First-principles data

| Crystal | Symmetry | Case | Functional | Remark | Result |
|---|---|---|---|---|---|
| cubic STO | Pm-3m, No. 221 | Sr-site Cr | HSE06 hybrid DFT | further charges may be stable; The perfect crystal gains by a distortion that a defect or a carrier set off in another calculation, so it is probably unstable at 0 K, and these numbers are for the undistorted form | transition level above valence band (+4/+3) 0.01 eV; transition level below conduction band (+4/+3) 3.33 eV; transition level above valence band (+3/+1) 1.08 eV; transition level below conduction band (+3/+1) 2.26 eV; transition level above valence band (+1/0) 2.90 eV; transition level below conduction band (+1/0) 0.44 eV |
| Nb2Se4Si(001) slab | P21/c, No. 14 | top layer 2 Se, then Nb2Si, from the bulk band edges | r2SCAN+rVV10 | - | ionization potential 4.8 eV |
| HfSnS3 | Pnma | interstitial Hf | r2SCAN+rVV10 with HSE06 band edges | further charges may be stable | zero phonon line (electron capture at charge +4) 0.85 eV; relaxation energy (electron capture at charge +4) 0.28 eV; mean phonon energy (electron capture at charge +4) 22 meV; lower bound on the Huang Rhys factor (electron capture at charge +4) 12.6; classical barrier to nonradiative capture (electron capture at charge +4) 0.29 eV; emission peak if radiative (electron capture at charge +4) 0.57 eV |
| diamond (carbon) | - | complex of Mg on a lattice site and a C self-interstitial | HSE06 hybrid DFT | Mg_C–C_i(+1) has rearranged away from the named sites | binding energy (positive if they attract) (Mg_C(+1) + C_i(0) → Mg_C–C_i(+1)) 6.64 eV |